DFT results

Task: estimate the optB88-vdW result for Sn3SiGe4 [Amm2] (+0.5% biaxial strain in the (100) plane).
Answer: computed band gap 0.00 eV

Task: estimate the SevenNet-l3i5 (machine-learned potential) result for HfZr2 [P6/mmm] (-1.5% biaxial strain in the (0001) plane, other dimensions held).
Answer: lowest optical phonon at the zone centre (negative if imaginary) 20.42 cm⁻¹

Q: What does HSEsol give for Co2 Mn1 Sn3 [Cmmm] (remark: doubtful: it relaxed to a cell whose proportions differ from the given one's by over 8%; without LO-TO splitting)?
A: The highest zone-center phonon is 268 cm-1.

Q: What does DFT-r2SCAN give for C3 N3 Ta2 V4 [P3m1]?
A: The resistivity from phonons at 300 K (in the basal plane) is 54.86 μΩ cm, the resistivity from phonons at 300 K (along c) is 118.8 μΩ cm, the electron-phonon coupling constant λ is 0.832 and the electrons' mean free path at 300 K is 2.024 nm.

Task: estimate the DFT-HSE06 result for Cl1 Cs2 O1 Rb1 [P4/mbm].
Answer: density 3.748 g/cm³, mean distance to the nearest neighbour 2.991 Å, lattice constant a 7.957 Å, lattice constant c 5.637 Å and mean distance from the Cs site to its 2 nearest neighbours 2.903 Å

Task: estimate the PET-OMAD-S (machine-learned potential) result for Cd3STe2 [Cmc21].
Answer: formation energy -0.45 eV/atom

Task: estimate the DFT-r2SCAN result for CrB2 [R-3m] (remark: without LO-TO splitting).
Answer: highest zone-center phonon 1050 cm-1

Task: estimate the DFT-PBEsol result for Cu1 Se2 Y1 [C2/m] (remark: without LO-TO splitting).
Answer: highest zone-center phonon 210 cm-1